a-Al2O3 (7.2 OH/nm²), reaction O-H* + Ru(acac)2(CO)2 → O-Ru(acac)(CO)2* + Hacac (Ru(acac)2(CO)2 = bis(acetylacetonato)dicarbonylruthenium), 2.22 nm² cell, gas at 10 Pa | transition-state theory on r2SCAN+rVV10 (remark: this method missed its lab check on sticking probabilities; one patch of a glass that a learned potential made; the slab has a lower form) | Arrhenius parameter Ea for the rate constant from the adsorbed state at 250 °C 1.71 eV | log10 of the attempt frequency for reaction from the adsorbed state in s⁻¹ at 250 °C 14.1 | log10 of the rate constant from the adsorbed state in s⁻¹ at 250 °C -2.3 | log10 of the reverse rate constant in s⁻¹ at 250 °C 5.6 | log10 of the reactive sticking coefficient at 250 °C -11.0
W(110) with a (2×1) overlayer of 0.5 ML O in threefold hollow sites, reaction RuCp2 → C10H9Ru* + H* (by C-H scission, on the surface's metal atoms; RuCp2 = bis(cyclopentadienyl)ruthenium), 1.13 nm² cell, gas at 10 Pa | transition-state theory on r2SCAN+rVV10 (remark: this method missed its lab check on sticking probabilities) | Arrhenius parameter Ea for the rate constant from the adsorbed state at 250 °C 0.51 eV | log10 of the attempt frequency for reaction from the adsorbed state in s⁻¹ at 250 °C 12.1 | log10 of the rate constant from the adsorbed state in s⁻¹ at 250 °C 7.2 | log10 of the reverse rate constant in s⁻¹ at 250 °C 3.7 | log10 of the reactive sticking coefficient at 250 °C -2.3
chlorinated (-111) surface of monoclinic HfO2 with terminal and bridging Cl coverages of 2.3 and 6.9 nm⁻², respectively, reaction Ru(tmm)(CO)3 → Ru(tmm)(CO)2* + CO (Ru(tmm)(CO)3 = tricarbonyl(trimethylenemethane)ruthenium), 1.31 nm² cell, gas at 10 Pa | transition-state theory on r2SCAN+rVV10 (remark: this method missed its lab check on sticking probabilities; includes the strain of a crowded layer) | Arrhenius parameter Ea for the rate constant from the adsorbed state at 250 °C 1.88 eV | log10 of the attempt frequency for reaction from the adsorbed state in s⁻¹ at 250 °C 14.1 | log10 of the rate constant from the adsorbed state in s⁻¹ at 250 °C -4.0 | log10 of the reverse rate constant in s⁻¹ at 250 °C 7.8 | log10 of the reactive sticking coefficient at 250 °C -17.1
bare Ru(0001) surface, reaction Hf(NEtMe)4 → C12H31HfN4* + H* (by C-H scission; Hf(NEtMe)4 = tetrakis(ethylmethylamido)hafnium) at a full inhibitor layer of pyridine (bound by pyridine → pyridine*; 2.5 per nm²), 1.57 nm² cell, gas at 10 Pa | transition-state theory on r2SCAN+rVV10 (remark: not checked against measurements; the inhibitors move aside, over an unknown barrier; with estimated vibrations) | Arrhenius parameter Ea for the rate constant from the adsorbed state at 250 °C 0.89 eV | log10 of the rate constant from the adsorbed state in s⁻¹ at 250 °C 1.2
amorphous WO3 with 4.1 OH per nm² (a model of tungsten's native oxide), reaction [C4H9O3P]H* + HfCl4 → [C4H9O3P]HfCl3* + HCl at a full inhibitor layer of butylphosphonic acid (bound by BuPO3H2 + OH* → PC4H10O3* + H2O; 1.4 per nm²), less one molecule per cell,, 1.46 nm² cell, gas at 10 Pa | transition-state theory on HSE06-D3(BJ)//r2SCAN+rVV10 (remark: not checked against measurements; one patch of a glass that a learned potential made; with estimated vibrations) | Arrhenius parameter Ea for the rate constant from the adsorbed state at 250 °C 0.34 eV | log10 of the rate constant from the adsorbed state in s⁻¹ at 250 °C 9.8 | log10 of the reverse rate constant in s⁻¹ at 250 °C 11.9 | log10 of the reactive sticking coefficient at 250 °C 0.0
Si0.5Ge0.5(100) with OH on the Si end and H on the Ge end of each dimer, placed on alternate sides of the row, reaction O-H* + Ru(EtCp)2 → O-Ru(EtCp)* + EtCpH (Ru(EtCp)2 = bis(ethylcyclopentadienyl)ruthenium) at a full inhibitor layer of (dimethylamino)trimethylsilane (bound by SiMe3(NMe2) + H* → SiC3H9* + C2H7N; 3.3 per nm²), less one molecule per cell,, 1.22 nm² cell, gas at 10 Pa | transition-state theory on rev-vdW-DF2//r2SCAN+rVV10 (remark: not checked against measurements; one random arrangement of the alloy; with estimated vibrations) | Arrhenius parameter Ea for the rate constant from the adsorbed state at 250 °C 2.20 eV | log10 of the rate constant from the adsorbed state in s⁻¹ at 250 °C -8.8 | log10 of the reverse rate constant in s⁻¹ at 250 °C 12.8 | log10 of the reactive sticking coefficient at 250 °C -20.0
bare Cu(111) surface, reaction C4H7O2* + H2O → nPrCOOH + OH* at a full inhibitor layer of butanoic acid (bound by nPrCOOH → C4H7O2* + ½ H2; 6.1 per nm²), 1.48 nm² cell, gas at 10 Pa | transition-state theory on rev-vdW-DF2//r2SCAN+rVV10 (remark: r2SCAN+rVV10 missed its lab check on layers' densities and losses; a higher saddle may lie on the way; a lower path may exist; includes a rearrangement of the surface; may be too slow, as its settled product isn't used) | Arrhenius parameter Ea for the rate constant from the adsorbed state at 250 °C 1.02 eV | log10 of the rate constant from the adsorbed state in s⁻¹ at 250 °C 3.7
clean TiN(100) surface, reaction MoCl5 → MoCl4* + Cl* at a full inhibitor layer of benzaldehyde (bound by benzaldehyde → benzaldehyde*; 2.2 per nm²), less one molecule per cell,, 1.78 nm² cell, gas at 10 Pa | transition-state theory on r2SCAN+rVV10 (remark: not checked against measurements; an unconfirmed saddle; other bonds change too; the inhibitors move aside, over an unknown barrier; with estimated vibrations) | Arrhenius parameter Ea for the rate constant from the adsorbed state at 400 °C 0.82 eV | log10 of the attempt frequency for reaction from the adsorbed state in s⁻¹ at 400 °C 13.2 | log10 of the rate constant from the adsorbed state in s⁻¹ at 400 °C 7.1 | log₁₀ of the forward reaction rate per surface site (s⁻¹) at 400 °C, back reaction ignored 4.1
a-SiO2 (4.1 OH/nm²), reaction [C8H18O3P]* + Ru(tmm)(CO)3 → [C8H18O3P]Ru(tmm)(CO)2* + CO (Ru(tmm)(CO)3 = tricarbonyl(trimethylenemethane)ruthenium) at a full inhibitor layer of octylphosphonic acid (bound by OctPO3H2 + OH* → PC8H18O3* + H2O; 4.1 per nm²), less one molecule per cell,, 1.45 nm² cell, gas at 10 Pa | transition-state theory on HSE06-D3(BJ)//r2SCAN+rVV10 (remark: not checked against measurements; an unconfirmed saddle; one patch of a glass that a learned potential made; the reference layer relaxed to a lower form; the slab has a lower form; with estimated vibrations) | Arrhenius parameter Ea for the rate constant from the adsorbed state at 250 °C 2.22 eV | log10 of the rate constant from the adsorbed state in s⁻¹ at 250 °C -9.5 | log10 of the reverse rate constant in s⁻¹ at 250 °C 10.5 | log10 of the reactive sticking coefficient at 250 °C -22.9
amorphous InGaZnO4 with 6.9 OH per nm², reaction Ru(dmbd)(CO)3 → RuC9H10O3* (in which its C bonds to the surface's O; Ru(dmbd)(CO)3 = tricarbonyl(2,3-dimethylbutadiene)ruthenium), 1.16 nm² cell, gas at 10 Pa | transition-state theory on HSE06-D3(BJ)//r2SCAN+rVV10 (remark: r2SCAN+rVV10 missed its lab check on sticking probabilities; one patch of a glass that a learned potential made; the slab has a lower form; with estimated vibrations) | Arrhenius parameter Ea for the rate constant from the adsorbed state at 250 °C 0.97 eV | log10 of the rate constant from the adsorbed state in s⁻¹ at 250 °C 2.4 | log10 of the reverse rate constant in s⁻¹ at 250 °C 5.6 | log₁₀ of the forward reaction rate per surface site (s⁻¹) at 250 °C, back reaction ignored -3.3
amorphous MoO3 with 4.1 OH per nm² (a model of molybdenum's native oxide), carrying the product of Mo(MeCp)(CO)2(NO) → Mo(MeCp)(CO)(NO)* + CO, reaction Mo(MeCp)(CO)(NO)* + H2 → MoH(MeCp)(CO)(NO)* + H* (with that H on an atom that held the fragment, with further changes of bonds), 1.46 nm² cell, gas at 10 Pa | transition-state theory on rev-vdW-DF2//r2SCAN+rVV10 (remark: not checked against measurements; a spin crossing wasn't calculated; one patch of a glass that a learned potential made; the precursor's own reaction is doubtful) | Arrhenius parameter Ea for the rate constant from the adsorbed state at 250 °C 1.00 eV | log10 of the rate constant from the adsorbed state in s⁻¹ at 250 °C 1.4 | log₁₀ of the forward reaction rate per surface site (s⁻¹) at 250 °C, back reaction ignored -6.7
amorphous Si3N4 with 4.3 × 10¹⁴ F/cm² and 4.3 × 10¹⁴ NH/cm², reaction N-H* + Hf(NEtMe)4 → N-Hf(NEtMe)3* + HNEtMe (Hf(NEtMe)4 = tetrakis(ethylmethylamido)hafnium), 1.16 nm² cell, gas at 10 Pa | transition-state theory on optB88-vdW//r2SCAN+rVV10 (remark: r2SCAN+rVV10 missed its lab check on sticking probabilities; crowded by its periodic images; its edge-sharing tetrahedra may be unusually reactive; one patch of a glass that a learned potential made; the slab has a lower form; with estimated vibrations) | Arrhenius parameter Ea for the rate constant from the adsorbed state at 250 °C 0.50 eV | log10 of the rate constant from the adsorbed state in s⁻¹ at 250 °C 8.7 | log10 of the reverse rate constant in s⁻¹ at 250 °C 4.1 | log10 of the reactive sticking coefficient at 250 °C -0.2
Si(100)-(2×1), with one H on each dimer atom, carrying the product of Mo(PhEt)2 → Mo(PhEt)* + PhEt (with further changes of bonds), reaction MoH2(PhEt)* + H2 → MoH2(H2)* + PhEt, 1.18 nm² cell, gas at 10 Pa | transition-state theory on rev-vdW-DF2//r2SCAN+rVV10 (remark: not checked against measurements; a lower path may exist; the precursor's own reaction is doubtful; the products lie above the transition state) | Arrhenius parameter Ea for the rate constant from the adsorbed state at 250 °C 1.80 eV | log10 of the rate constant from the adsorbed state in s⁻¹ at 250 °C -6.0 | log10 of the reactive sticking coefficient at 250 °C -23.6
bare Mo(110) surface, reaction Mo(cht)(CO)3 → Mo(cht)(CO)2* + CO* (Mo(cht)(CO)3 = tricarbonyl(cycloheptatriene)molybdenum) at a full inhibitor layer of aniline (bound by aniline → C6H6N* + ½ H2; 2.6 per nm²), 1.54 nm² cell, gas at 10 Pa | transition-state theory on optB88-vdW//r2SCAN+rVV10 (remark: not checked against measurements; from a constrained structure, not a true saddle; its electronic state is in doubt; the top is only an upper limit; the top may be a constrained point on the way into the layer; with estimated vibrations) | Arrhenius parameter Ea for the rate constant from the adsorbed state at 250 °C 2.65 eV | log10 of the rate constant from the adsorbed state in s⁻¹ at 250 °C -15.9